monoclinic Sc3Pd2Zn7 (C2/m), Pt_Pd, substitution level 1/6 by r2SCAN meta-GGA → substitution energy -0.4 eV
tetragonal Fe6AlSi (P4/mmm), Ga_Si, substitution level 1/4 by PET-OMat-S (machine-learned potential) → substitution energy 0.6 eV
trigonal ordered In0.25Ga0.75As0.625Sb0.375 (P3m1), Sn_Sb (next to 1 Ga and 3 In), substitution level 1/9 by vdW-DF-C09 (remark: doubtful: it includes the strain energy of another functional's geometry) → substitution energy 0.3 eV
CuInSSe (I212121), Pb substituting for Cu, 1 in 8 by SCAN+rVV10 (remark: doubtful: it includes the strain energy of another functional's geometry) → substitution energy 1.7 eV
Ga3Al2P3Sb2 (R3m), Si substituting for Sb (next to 4 Ga), 1 in 8 by PET-OMat-S (machine-learned potential) → substitution energy 0.3 eV
hexagonal Ba2PtCuSb2 (P-6m2), Ge_Sb (next to 3 Pt), substitution level 1/8 by r2SCAN+rVV10+SOC → substitution energy 0.7 eV
monoclinic ordered Mg0.125Cd0.125Zn0.75O (Pm), S_O (site 5 of 8), substitution level 1/16 by r2SCAN+D3(BJ) → substitution energy 1.7 eV
CaIn5O8 (F-43m), Zn substituting for In (4-fold site), 1 in 20 by r2SCAN meta-GGA (remark: doubtful) → substitution energy -0.7 eV
trigonal TiSn2S2Se4 (P-3m1), Sc_Ti, substitution level 1/4 by MACE-MPA-0 (machine-learned potential) (remark: doubtful: it includes the strain energy of another functional's geometry) → substitution energy -0.8 eV
trigonal InSiTe3 (P-31m), Mo_Te, substitution level 1/18 by vdW-DF (remark: doubtful: it includes the strain energy of another functional's geometry) → substitution energy 3.3 eV
kyanite (Al2SiO5) (P-1), Zn substituting for Al (site 2 of 4), 1 in 8 by DFT (PBEsol) → substitution energy 6.2 eV
Ti4Rh5Cu (P4/mmm), Co substituting for Cu, 1 in 4 by PET-OMat-S (machine-learned potential) → substitution energy 0.8 eV
HfZrCu2Sn4 (P4mm), Sc substituting for Zr, 1 in 4 by PET-OMat-S (machine-learned potential) → substitution energy -0.2 eV
cubic perovskite BaMoO3, Si_Mo, substitution level 1/8 by PET-OMAD-S (machine-learned potential) → substitution energy -0.6 eV
monoclinic ordered PtSe1.5Te0.5 (C2/m), In_Pt (next to 5 Se and 1 Te), substitution level 1/12 by r2SCAN+rVV10 → substitution energy -0.3 eV
Ca4MgIn3 (R-3m), Sn substituting for Mg, 1 in 4 by r2SCAN meta-GGA → substitution energy -1.0 eV
In4GaN5 (I-4), C substituting for N (next to 4 In), 1 in 15 by HSE06 hybrid DFT (remark: doubtful: it includes the strain energy of another functional's geometry) → substitution energy 3.6 eV
orthorhombic ordered Cd0.75Hg0.25Se (Pmn2_1), Au_Hg, substitution level 1/4 by r2SCAN+rVV10 (remark: doubtful: it includes the strain energy of another functional's geometry) → substitution energy 1.6 eV
Hf3Zr2Ge3 (P63/mcm), Ti substituting for Zr, 1 in 8 by HSE06 hybrid DFT → substitution energy 0.0 eV
hexagonal Zr4InN3 (P6_3/mmc), O_N (site 2 of 2), substitution level 1/18 by DFT-LDA (remark: doubtful: it includes the strain energy of another functional's geometry) → substitution energy -0.9 eV
monoclinic LaAu2ZnAl2 (C2/m), Ga_Au, substitution level 1/8 by DFT (PBEsol) → substitution energy 0.4 eV
Na3AlAs2 (Ibam), Se substituting for As, 1 in 16 by r2SCAN meta-GGA → substitution energy -0.1 eV
scandium bromide (ScBr3), O_Br in a sheet, substitution level 1/24 by MACE-MPA-0 (machine-learned potential) → substitution energy -1.9 eV
orthorhombic Ca5Zn2Al (Fmmm), Sn_Zn, substitution level 1/8 by DFT (PBEsol) (remark: doubtful) → substitution energy -1.1 eV